{"compound": "orthorhombic MgHg₂SSe₂", "space_group": "No. 36", "system": "(010)-oriented surface, 3.6 Å thick film", "method": "HLE16", "conduction band minimum below the vacuum level [eV]": 4.76}
{"compound": "Li₃YAs₂", "system": "thin (10-10)-oriented layer, ~11 Å thick, indexed on the ordered crystal's axes", "method": "HLE16", "conduction band minimum below the vacuum level [eV]": 3.73}
{"compound": "orthorhombic silicon monoselenide (SiSe)", "space_group": "No. 36", "system": "free-standing 2D crystal, 1L", "method": "DFT (LDA)", "conduction band minimum below the vacuum level [eV]": 4.08}
{"compound": "trigonal LiCaGaF₆", "space_group": "No. 149", "system": "(11-20)-oriented surface, 5.1 Å thick film", "method": "r2SCAN+D3(BJ)-ATM+SOC", "conduction band minimum below the vacuum level [eV]": 2.59}